| Formula | Case | Theory | Remark | Arrhenius activation energy of the surface reaction starting from the adsorbed state at 250 °C [eV] | Decadic logarithm of the rate coefficient in s⁻¹ for reaction out of the adsorbed state at 250 °C | log10(k_−1/s⁻¹) for the reverse step at 250 °C |
|---|---|---|---|---|---|---|
| bare W(110) slab | reaction Mo(PhEt)2 → C16H19Mo* + H* (by C-H scission; Mo(PhEt)2 = bis(ethylbenzene)molybdenum) at a full inhibitor layer of (dimethylamino)trimethylsilane (bound by SiMe3(NMe2) → SiC5H14N* + ½ H2; 2.0 per nm²), in-plane cell area 1.48 nm², pressure of the gas 10 Pa | transition-state theory on rev-vdW-DF2//r²SCAN+rVV10 | not checked against measurements; an unconfirmed saddle; other bonds change too; the inhibitors move aside, over an unknown barrier; with estimated vibrations | 1.30 | -0.9 | 9.0 |